DFT results

At the PET-OMat-S (machine-learned potential) level, AgTiHf (space group I4mm) shows a Hill shear modulus of 43.95 GPa, a Hill-averaged Young's modulus of 115.7 GPa, a stiffness matrix element C11 of 173.9 GPa, a stiffness matrix element C12 of 43.03 GPa, a stiffness matrix element C13 of 93.34 GPa and a stiffness matrix element C33 of 142.1 GPa. According to GGA-PBE, W2MoSi6 (space group C222) (remark: doubtful) has a Hill shear modulus of 148.9 GPa, a Hill-averaged Young's modulus of 363.2 GPa, a Voigt-Reuss-Hill Poisson ratio ν_VRH of 0.220, a longitudinal wave velocity of the polycrystalline aggregate of 6.951 km/s, a vt (polycrystal) of 4.166 km/s and a Debye temperature derived from elastic moduli of 574.9 K.